Calculations on Ni6Au2Sn4BiSb (space group P1, No. 1) with PET-OMat-S (machine-learned potential) yield an aggregate shear-wave velocity V_S of 1.889 km/s and an elastic Debye temperature θ_D of 240.9 K. Calculations on the neutral scandium self-interstitial (Sc_i) in Sc2Mn2CSi2 (space group I4/mmm, No. 139) (pure-element reservoirs, 35-atom supercell) with hybrid DFT (HSE06) (remark: doubtful: it includes the strain energy of another functional's geometry) yield an E_form of 4.18 eV. Calculations on Mg2Ni3As (space group R-3m) with DFT (r2SCAN) yield an a-axis lattice constant of 4.997 Å and a c of 11.18 Å. Calculations on the (001) surface of BaAuGe2 (space group Cmcm) (8.9 Å film) with TASK (remark: doubtful) yield a density of electronic states g(E) within roughly 0.2 eV on either side of the Fermi level of 0.437 states/eV per atom. Calculations on AgZn2AlTe4 (space group I-42m, No. 121) with DFT (r2SCAN) yield an a-axis lattice constant of 6.232 Å and a c of 12.19 Å. With DFT-LDA, we obtain for a neutral S vacancy (site 2 of 3) in HgZn4S3Te2 (space group Cm) (30-atom cell) a calculated max. energy gap near E_F of 0.776 eV and a calculated HOMO-LUMO gap of 0.776 eV. Calculations on the (001) wolframite-type FeMoO4 surface (slab thickness = 4.9 Å) with hybrid DFT (HSE06) yield a highest spin magnetic moment among all atomic sites of 3.406 μ_B. Calculations on Li2BaAsP (space group Fmm2, No. 42) with DFT (PBEsol) yield a density ρ of 4.150 g cm⁻³, a mean distance to the closest neighbouring atom of 2.681 Å, a mean interatomic distance between arsenic and its 5 nearest neighbouring atoms of 2.596 Å and a mean interatomic distance between phosphorus and its 5 nearest neighbouring atoms of 2.564 Å. Calculations on the neutral copper vacancy (V_Cu) (next to 8 Cu and 4 Pd) in Pd4Cu5 (space group Immm, No. 71) (27-atom supercell, Cu-rich conditions) with rev-vdW-DF2 (remark: doubtful: it includes the strain energy of another functional's geometry) yield an E_form of 1.19 eV. With DFT (r2SCAN), we obtain for neutral antisite silver on the yttrium sublattice (Ag_Y) (site 1 of 2) in Y3AgGa12 (space group P4/mmm, No. 123) (pure-element reservoirs, 32-atom supercell) an E_form of 3.53 eV. Calculations on RuIr3 (space group P6_3/mmc, No. 194) with r2SCAN+rVV10 yield a density of electronic states g(E) within roughly 0.4 eV on either side of the Fermi level of 1.053 states/eV per atom. With PBEsol+SOC, we obtain for the (010) SrCuCo2F8 surface (space group Cmmm, No. 65) (slab thickness = 7.2 Å) a highest spin magnetic moment among all atomic sites of 2.774 μ_B and a maximum absolute site-resolved orbital moment m_orb of 0.218 μ_B. Calculations on a substitutional antimony impurity at the indium site (Sb_In) in chalcopyrite CuInSe2 (10% Sb doping) with DFT (r2SCAN) yield an a-axis lattice constant of 5.820 Å, a c of 11.72 Å, a mean dopant–neighbour distance over the 4 closest atoms of 2.779 Å and a volumetric strain based on volume per atom of 1.005 %. Calculations on Pt substituting for Au in A15 V3Au (space group Pm-3n) (1 in 8) with DFT (r2SCAN) (remark: doubtful: the cells may be in different spin or electronic states, so their differences needn't come from the stated change) yield a density of electronic states g(E) within roughly 0.4 eV on either side of the Fermi level of 1.049 states/eV per atom and a net spin magnetization integrated over the cell of 14.08 μ_B. With DFT-LDA, we obtain for Zn substituting for Ga in alpha-Ga2O3 (space group R-3c) (1 in 16) a net spin magnetization integrated over the cell of 1 μ_B and a highest spin magnetic moment among all atomic sites of 0.106 μ_B. With hybrid DFT (HSE06), we obtain for a substitutional zirconium impurity at the titanium site (Zr_Ti) in TiRh3 (space group Pm-3m, No. 221) (12.5% Zr doping) a density of electronic states g(E) within roughly 0.4 eV on either side of the Fermi level of 0.581 states/eV per atom. Calculations on the (101) HfTa4Si3 surface (space group I4/mcm, No. 140) (slab thickness = 4.5 Å) with optB88-vdW yield a WF of 3.96 eV. With DFT (PBEsol), we obtain for Sc3Ir2Ga4 (space group C2/m, No. 12) (remark: without LO-TO splitting) a maximum zone-center phonon frequency (no LO-TO splitting) of 278 1/cm. Calculations on the (10-11) GaSiO3 surface (space group P-31m, No. 162) (slab thickness = 10.1 Å) with hybrid DFT (HSE06) yield a calculated electronic band gap of 4.77 eV. With hybrid DFT (HSE06), we obtain for a substitutional ruthenium impurity at the rhodium site (Ru_Rh) (site 1 of 2) in IrRh3 (space group I4/mmm, No. 139) (1 of 24 replaced) a density of electronic states g(E) within roughly 0.4 eV on either side of the Fermi level of 0.856 states/eV per atom. With PBEsol+DMFT, we obtain for a substitutional platinum impurity at the nickel site (Pt_Ni) in Ni3Si (space group P6_3/mmc, No. 194) (1 of 18 replaced) a largest paramagnetic-state d-shell local moment at long times of 0.088 μ_B and a largest instantaneous d-shell moment m_inst of 1.000 μ_B. With DFT (PBEsol), we obtain for a substitutional copper impurity at the vanadium site (Cu_V) in scheelite-type YVO4 (1 of 4 replaced) a net spin magnetization integrated over the cell of 3.999 μ_B and a highest spin magnetic moment among all atomic sites of 0.986 μ_B. Calculations on As substituting for Te in CsRbHgTe (space group F-43m) (1 in 8) with hybrid DFT (HSE06) (remark: doubtful) yield a calculated max. energy gap near E_F of 1.027 eV and a calculated HOMO-LUMO gap of 1.027 eV. With N12, we obtain for a two-dimensional (2D) nanosheet of TaSn3S4Se4 (space group Pm, No. 6) (2-layer) (remark: doubtful) a WF of 5.21 eV. With DFT (r2SCAN), we obtain for the (10-11) ScPt3Ga3 surface (space group R-3, No. 148) (slab thickness = 11.0 Å) a density of electronic states g(E) within roughly 0.2 eV on either side of the Fermi level of 0.369 states/eV per atom. With PET-OMat-S (machine-learned potential), we obtain for the neutral nickel vacancy (V_Ni) (site 4 of 4) in Sc3Ni7P4 (space group C2/m, No. 12) (pure-element reservoirs, 28-atom supercell) an E_form of 1.27 eV. With r2SCAN+D3(BJ), we obtain for a neutral Ta interstitial in Zr2TaSe5Te (space group P1) (36-atom cell) a maximum displacement of a host atom from its unrelaxed position of 0.289 Å. Calculations on the (100) Hf2TiNbN4 surface (space group I-4m2, No. 119) (slab thickness = 8.8 Å) with MACE-MPA-0 (machine-learned potential) yield a γ_surf of 1.25 J m-2. With PBEsol+DMFT, we obtain for NaRuBi2O6 (space group P2_1/c, No. 14) (remark: not the ground state) a largest paramagnetic-state d-shell local moment at long times of 2.329 μ_B and a largest instantaneous d-shell moment m_inst of 2.641 μ_B. With hybrid DFT (HSE06), we obtain for the neutral vanadium vacancy (Vac_V) in TiV2Si6 (space group C222, No. 21) (pure-element reservoirs, 36-atom supercell) (remark: doubtful: it includes the strain energy of another functional's geometry) an E_form of 4.08 eV. Calculations on neutral antisite indium on the antimony sublattice (In_Sb) (site 4 of 5) in In7P2Sb5 (space group Cm, No. 8) (supercell size: 42 atoms) with MS1 yield a calculated HOMO-LUMO gap of 0.000 eV. Calculations on In2Ti2O7 (space group C2/m) with WC yield a CBM effective mass of 0.81 mₑ.